Simulation summary

Formula, System, Method, Remark, Mean initial-state O 1s binding-energy shift (relative to the same atoms without the defect) [eV]
amorphous In-Ga-Zn oxide (In:Ga:Zn = 3:2:1), "12 non-hydroxyl O atoms (those within 4 Å of the defect) at interstitial H (charge -1; as a hydroxyl; nearest metals Ga at 2.5 Å, In at 2.7 Å, In at 2.9 Å, In at 2.9 Å and In at 3.0 Å)", r2SCAN, "not checked against measurements; a learned potential made the glass; it may ionize in a larger cell; metals trap two of the electrons, and in HSE06 such forms are almost never as stable as charge +1; includes a lasting rearrangement of the glass; without the cell's charged background, about 0.2 eV higher per unit of positive charge", -0.10